* Rb3RuO3 (rubidium ruthenium oxide) (Cmcm): HSE06 hybrid DFT calculated E_gap 2.45 eV
* C10H13N5O4 (P2_1): r²SCAN+rVV10 calculated E_gap 3.83 eV
* RbSrVCl6 (rubidium strontium vanadium chloride) (P312): r²SCAN+U+rVV10 calculated E_gap 1.58 eV
* Cs2Pa3PuO12 (R-3m): HSE06 hybrid DFT calculated E_gap 2.84 eV
* Fe-Co-Ni-Zn compound FeCoNiZn (F-43m): r2SCAN meta-GGA calculated E_gap 0.00 eV
* Pb3TiO6 (lead titanium oxide) (Cmc2_1): HSE06 hybrid DFT calculated E_gap 1.97 eV
* Cs2SnS3 (cesium tin sulfide) (C2/m): HSE06 hybrid DFT calculated E_gap 3.51 eV
* Ba2Zn4InGe3 (barium zinc indium germanide) (P-4m2): r2SCAN meta-GGA calculated E_gap 0.00 eV
* NiSe (P42/mnm): HSE06 hybrid DFT calculated E_gap 0.00 eV
* Ca-Mg-Cu compound Ca3Mg7Cu2 (R-3m): r2SCAN meta-GGA calculated E_gap 0.00 eV
* ZnBe3O4 (zinc beryllium oxide) (I-42m): GW (G₀W₀@r²SCAN) calculated E_gap 7.55 eV
* Li2AcAlO4 (lithium actinium aluminum oxide) (I-42m): r2SCAN meta-GGA calculated E_gap 4.97 eV